Q: What does transition-state theory on HSE06-D3(BJ)//r2SCAN+rVV10 give for the reaction Si3H8(g) → SiH(SiH3)2* + H* (dissociative adsorption; SiH(SiH3)2 goes to the Si adatom and H to the Si rest atom) at an adatom and the nearest rest atom (bare Si and bare Si) on clean Si(111)-2×2 with adatoms (1.54 nm² cell) (remark: r2SCAN+rVV10 missed its lab check on barriers)?
A: The log10(k$_f$/s⁻¹) at 800 °C starting from the adsorbed pre-reaction complex is 9.4 and the log10(k$_f$/s⁻¹) at 1000 °C starting from the adsorbed pre-reaction complex is 9.8.

Task: estimate the HSE06 on r2SCAN geometries result for an O atom (bonded to 1 In and 2 Ga; to 2 In and 2 Ga without the defect; 3.68 Å from the defect) at an O vacancy (charge 0; the missing O was bonded to 2 In and 2 Zn; nearest metals Zn at 1.4 Å, Zn at 1.5 Å, In at 2.4 Å, In at 2.6 Å and Zn at 3.6 Å) in a-InGaZnO (In:Ga:Zn = 3:1:1) (remark: such values missed their lab check; a learned potential made the glass).
Answer: ¹⁷O QCC (C_Q) 4.86 MHz

Task: estimate the HSE06 on r2SCAN geometries result for a Ga atom (bonded to 4 O; 2.64 Å from the defect) at interstitial H (charge -1; as H on metal; nearest metals Ga at 1.8 Å, In at 1.9 Å, Ga at 2.6 Å, In at 2.8 Å and Zn at 3.5 Å) in amorphous InGaZnO4 (cooled at 3 K/ps) (remark: such values missed their lab check; a learned potential made the glass; usually not the lowest form at this charge; includes a lasting rearrangement of the glass).
Answer: ⁷¹Ga quadrupole coupling C_Q (eQV_zz/h) -21.9 MHz

Q: What does HSE06 on r2SCAN geometries give for a Ga atom (bonded to 4 O and 1 H; to 5 O without the defect; 1.77 Å from the defect) at an O vacancy holding one H (charge +1; as H on metal; the missing O was bonded to 3 Ga; nearest metals Ga at 1.9 Å, Ga at 2.0 Å, Ga at 2.3 Å, Ga at 3.4 Å and Ga at 3.4 Å) in amorphous Ga-Zn oxide (Ga:Zn = 5:1) (remark: such values missed their lab check; a learned potential made the glass)?
A: The ⁷¹Ga quadrupole coupling C_Q (eQV_zz/h) is 7.5 MHz.

Q: What does binary-encounter-Bethe (BEB) theory on G0W0 levels//ωB97X-D3(BJ) give for gaseous TaBr2 (name: tantalum dibromide) (remark: not checked against measurements; a ground state's spin is unsure)?
A: The total electron-impact ionization cross section at 8 eV is 0.00702 Å², the total electron-impact ionization cross section at 10 eV is 0.534 Å², the total electron-impact ionization cross section at 12 eV is 1.49 Å², the total electron-impact ionization cross section at 15 eV is 4.24 Å², the total electron-impact ionization cross section at 20 eV is 7.89 Å² and the total electron-impact ionization cross section at 30 eV is 11.9 Å².

Q: What does r2SCAN meta-GGA give for Tc on the Si site in beta-Si$_3$N$_4$ (net magnetization 2 μB (q = -5), 1 μB (q = -6)) (remark: an unsure charge correction; this method missed its lab check)?
A: The charge-state transition level (-5/-6) referenced to the VBM is 4.91 eV and the charge-state transition level (-5/-6) under the CBM is 0.08 eV.

Q: What does r2SCAN meta-GGA give for Si substituting for Zr in amorphous ZrB$_2$ (average over sites) (remark: not checked against measurements; a learned potential made the glass; some hops end in hardly any well; sites were chosen for an easy hop of the host's atom)?
A: The vacancy-mediated migration barrier into an adjacent Zr vacancy is 0.57 eV.

Q: What does r2SCAN on HSE06 geometries give for Ti on Si's site next to interstitial H in 4H-SiC in P63mc (4H polytype, charge 0, spin 1/2, on the quasi-cubic site of Si, about Cs symmetry) (remark: this charge is never the stable one)?
A: The total carbon spin population is 0.12 electrons, the total hydrogen spin population is 0.06 electrons, the total silicon spin population is 0.12 electrons and the total titanium spin population is 0.70 electrons.